Calculated properties

ordered Mg<sub>0.75</sub>Hg<sub>0.25</sub>S (P-43m, #215); SCAN; CBM effective mass: 0.23 m₀
C2H12Ga2N2 (P21/c), at 1 GPa; rVV10; CBM effective mass: 1.22 m₀
C<sub>9</sub>H<sub>11</sub>NS<sub>3</sub> (P1, #1); r2SCAN+rVV10; CBM effective mass: 2.85 m₀
LaTaN2O (P4mm); LDA; CBM effective mass: 0.18 m₀
XeC<sub>2</sub>O<sub>4</sub>F<sub>2</sub> (C2/m, #12), P = 6 GPa; r2SCAN+D3(BJ); CBM effective mass: 1.64 m₀
Sr<sub>4</sub>PbSe<sub>5</sub> (I4/mmm, #139); LAK; CBM effective mass: 0.23 m₀
Pb<sub>3</sub>CdS<sub>2</sub>Se<sub>2</sub> (R3m, #160), (11-20) biaxial strain, ε<sub>∥</sub> = -2.25%, ε<sub>⊥</sub> = 0; r2SCAN+rVV10 (remark: doubtful); CBM effective mass: 0.24 m₀
SrRuO<sub>3</sub> (P2<sub>1</sub>/m, #11); HSEsol (remark: doubtful); CBM effective mass: 3.47 m₀
Ge<sub>2</sub>H<sub>12</sub>B<sub>2</sub>N<sub>2</sub> (P2<sub>1</sub>/c, #14); rVV10; CBM effective mass: 0.81 m₀
BaSrCdP2 (Cmc21), fixed BaSrZnP2 cell; r²SCAN (remark: doubtful); CBM effective mass: 0.39 m₀
Ge<sub>7</sub>S<sub>2</sub>SeTe<sub>4</sub> (R3m, #160); r²SCAN (remark: doubtful: the gap is so narrow that the bands may be inverted); CBM effective mass: 0.26 m₀
FrCsMnF<sub>5</sub> (Pmmm, #47), in the unit cell of FrRbMnF<sub>5</sub>; HSE06 (remark: doubtful); CBM effective mass: 6.26 m₀
AgBC<sub>4</sub>N<sub>4</sub> (P-43m, #215), P = 6 GPa; PBEsol (remark: doubtful); CBM effective mass: 3.17 m₀
alpha-PbO, shear strain of +4.5% between the [100] and [001] directions; TASK; CBM effective mass: 0.36 m₀
GaSF (P3m1, #156), P = 2 GPa; LDA; CBM effective mass: 0.26 m₀
AgYF<sub>4</sub> (P4/mmm, #123); PBEsol; CBM effective mass: 0.55 m₀